DFT results

compound & method & shortest Lu-O distance, centre to ligand [angstrom] & longest lutetium-oxygen distance from centre to ligand [angstrom] & IAO net atomic charge on the central lutetium atom [e] & Bader charge of the central Lu atom [e] & distance between the two central atoms [angstrom] \\
\hline
gaseous [Lu(OH)3]2 & PBE0-D3(BJ) & 1.986 & 2.191 & 1.34 & 2.24 & 3.432 \\